| Compound | Case | Method | Remark | Result |
|---|---|---|---|---|
| anatase titanium dioxide | H–F complex (H_i–F_O), charge +2, atom: Ti with 5 O at 1.87 to 1.94 Å and 1 F at 2.22 Å, 2.2 Å from the defect | r2SCAN ΔSCF | such values missed their lab check, which had only other elements | Ti 2p core-level binding energy shift from the defect-free crystal 0.23 eV; initial-state contribution to the Ti 2p core-level shift relative to the perfect crystal 0.19 eV; ΔE_B(Ti 2p) due to final-state effects (vs. the pristine host) 0.04 eV |
| adsorbate-free Cu(111) surface | ordered monolayer of the thiol C12H10S (R-SH → RS* + ½ H2, R = biphenyl-4-yl), packing density 3.64 molecules/nm², 1 per supercell | rev-vdW-DF2 | without the metal adatoms that real thiolates bind | average number of bonds between adsorbate and surface, N_b 3 per molecule; average S(molecule)–Cu(surface) bond distance 2.41 angstrom |
| H2 on the (101) face of low-cristobalite SiO2 bearing 4.9 single silanol groups per nm² | undissociated, 0.61 molecules/nm² | r2SCAN+rVV10 | - | net atoms-in-molecules (Bader) charge on the adsorbate 0.00 e; shift in the local vacuum level above the surface upon adsorption -0.02 eV |
| Ti + Fe system (two neutral atoms in free space) | lowest-energy state found, classical scattering from the repulsive branch, as a function of c.m. collision energy | scalar-relativistic MP2 | not checked against measurements; less sure, as one determinant describes the pair poorly; far from CCSD(T), as second order isn't enough | elastic momentum-transfer cross section Q_m at 100 eV 2.73 Å²; elastic momentum-transfer cross section Q_m at 300 eV 1.76 Å²; elastic momentum-transfer cross section Q_m at 1000 eV 0.990 Å²; elastic momentum-transfer cross section Q_m at 3000 eV 0.499 Å² |
| amorphous In-Ga oxide (In:Ga = 3:1) | O atom (bonded to 3 In and 1 Ga; 2.77 Å from the defect) at an O vacancy holding one H (charge -1; as H on metal; the missing O was bonded to 1 In and 2 Ga; nearest metals Ga at 1.7 Å, Ga at 1.9 Å, In at 2.0 Å, In at 3.2 Å and Ga at 3.2 Å) | LAK on r2SCAN geometries | such values missed their lab check; a learned potential made the glass; it may ionize in a larger cell; metals trap two of the electrons, and in HSE06 such forms are almost never as stable as charge +1 | nuclear quadrupole coupling constant C_Q of ¹⁷O -2.69 MHz |
| 2H-tungsten diselenide | vacancy–vacancy complex (v_W–v_Se), 2H polytype, at the measured lattice, charge 0, atom: Se with 3 W at 2.45 to 2.56 Å, 3.2 Å from the defect | DFT-r2SCAN | - | QTAIM atomic charge of Se in the ground state -0.52 e; Se Bader charge variation ΔQ with respect to the perfect lattice 0.02 e |
| gaseous IrO(OH)2 | name: dihydroxooxoiridium | ωB97M-V//ωB97X-D3(BJ) | a ground state's spin is unsure | Ir 5d weight in the excess-electron MO of the relaxed anion 44 %; Ir 6s weight in the excess-electron MO of the relaxed anion 26 %; O 2p weight in the excess-electron MO of the relaxed anion 25 %; root-mean-square radius of the excess electron's orbital at the optimized anion geometry 1.6 angstrom |
| Zn-substituted polar orthorhombic ZrO2 with Zn on 6.25% of cation sites and 3.12% of the O sites vacant to compensate it | stress-free, one SQS (Zr30Zn2O62), homogeneous switching, polar layers become spacers and spacers become polar | HSE06 on r2SCAN+rVV10 geometries | - | computed band gap (at the transition state) 5.21 eV |
| a-InGaZnO4 | O atom (bonded to 1 In and 3 Zn; 3.26 Å from the defect) at interstitial H (charge +1; as a hydroxyl; nearest metals Ga at 2.4 Å, Zn at 2.5 Å, Zn at 2.7 Å, Zn at 2.8 Å and Ga at 3.0 Å) | DFT-r2SCAN | not checked against measurements; a learned potential made the glass; without the cell's charged background, about 0.2 eV higher per unit of positive charge; with the core hole its sign may differ | initial-state contribution to the O 1s binding energy shift from the average over O atoms in the defect-free film -0.34 eV; ΔE_B(O 1s, initial state) with respect to the same site in the defect-free cell 0.31 eV |
| FE ZrO2(001) (Pca2_1) between Si-terminated CoSi2(001) plates with no voltage across them | 8 cation planes in the film, lattice mismatch taken up by straining the CaF2-type CoSi2, sharp-interface monodomain model, polarization relative to the cubic fluorite parent | LDA on r2SCAN+rVV10 geometries | not checked against measurements | electric field in the film perpendicular to the interfaces (positive in the polarisation direction) 0.0 MV/cm |
| Ir(111) with adsorbed CH3N(CH2)NH2 | - | RPBE//rev-vdW-DF2 | the same calculation in rev-vdW-DF2 missed its lab check | formation energy relative to CH4(g), NH3(g) and H2(g) 3.53 eV |
| dissociative ionization of gaseous Te(OH)2 by electron impact to give Te(OH) + OH⁺ + 2 e⁻ | - | B2GP-PLYP-D3(BJ)//ωB97X-D3(BJ) | not checked against measurements | thermodynamic energy threshold E_thr at 0 K 15.74 eV |
| gas-phase reaction HCl + cyclo[OSiH2OSiH2OSiH2OSiH2] → HOSiH2OSiH2OSiH2OSiH2Cl | second reactant: a molecular model of a siloxane ring of four Si; surface modeled: silica | transition-state theory with Eckart tunneling on PBE0-D3(BJ)//ωB97X-D3(BJ) | not checked against measurements; part of the path wasn't followed, so the barrier may be higher | log10 rate constant (cm3 molecule-1 s-1, 100 °C, high-P limit) -23.6; log10 rate constant (cm3 molecule-1 s-1, 200 °C, high-P limit) -21.4; log10 rate constant (cm3 molecule-1 s-1, 300 °C, high-P limit) -19.9; log10 rate constant (cm3 molecule-1 s-1, 400 °C, high-P limit) -18.8 |
| wurtzite aluminum nitride | missing N atom (v_N), net spin moment: 1 μB for charge +2, 0 μB for charge +1 | DFT-r2SCAN | such values missed their lab check | FWHM at 0 K of the luminescence from electron capture by a centre of charge +2 0.55 eV |
| Si–H bond oxidation in Si(OH)F2-H by aqueous HO2⁻ | with 3 extra water molecules treated explicitly, 1 mol L⁻¹ etchant, oxidation via a multistep mechanism | ωB97M-V/C-PCM//B3LYP-D4 | this method missed its lab check; probably too high, as this functional overestimates saddles with a long O-O bond | ΔG(25 °C) for separated reactants → TS2 (Si–H and O–O cleavage with H–O formation and H transfer) 23.7 kJ/mol |
| Cl + V system (two neutral atoms in free space) | lowest-lying state found, measured from the free-atom dissociation limit | scalar-relativistic r2SCAN | not checked against measurements | interaction energy ΔE_int at 0.5 Å 831.6 eV; interaction energy ΔE_int at 0.6 Å 494.4 eV; interaction energy ΔE_int at 0.7 Å 304.3 eV |